DFT results

## AuCu4Sn3 (space group Pmm2), neutral Sn-on-Au antisite, 32-atom cell, from the pure elements
AM05 results
remark: doubtful: it includes the strain energy of another functional's geometry
E_form: -0.83 eV

## Ca1 Ge4 Rh4 Y1 (space group #123), zirconium-for-yttrium substitution (Zr_{Y}), 1-in-4 replacement
r2SCAN+D3(BJ)-ATM results
substitutional energy: 1.26 eV

## In3 S2 Te2 (space group #2)
r2SCAN meta-GGA results
a-axis lattice constant: 4.024 Å
b-axis lattice constant: 6.916 Å
lattice parameter c: 7.102 Å
crystal density: 5.876 g/cm³
nearest-neighbor distance averaged over all atoms: 2.745 Å
mean separation ⟨d⟩ between tellurium and its 4 closest neighbors: 2.957 Å

## La3 N1 P1 Sb1 (001) (space group #11), 9.2 Å slab
AM05 results
E_vac − EF: 2.45 eV

## Ag1 Al6 Cu2 Ni1 (space group #156)
PET-OMat-S (machine-learned potential) results
remark: without LO-TO splitting
ω_max(Γ): 353 1/cm

## C1 Cr1 N4 Ti4 (space group #160)
r2SCAN meta-GGA results
a-axis lattice constant: 3.002 Å
lattice parameter c: 36.52 Å

## Ag2 In1 (space group #62), neutral indium on the silver site (In_{Ag}) (site 1 of 2), 24 atoms per supercell
r2SCAN meta-GGA results
mean outward displacement of first-shell atoms from the defect site: 0.044 Å
maximum host-atom displacement: 0.109 Å

## Hf2 N6 Ti3 Zr1 (space group #156), vanadium-for-hafnium substitution (site 2 of 2), 1-in-8 replacement
r2SCAN meta-GGA results
remark: doubtful: the average over energy may be far from the value at the Fermi level itself, and can even change the other way
electronic DOS in a window of about ±0.4 eV centered on the Fermi energy: 0.334 states/eV per atom